Within BSE on r2SCAN, orthorhombic BeC2H6 in Ibam is found to have a Be K-edge XLD of 17.400 Mb and an energy of the first Be K-edge peak below the conduction band minimum (BSE) of 1.7 eV.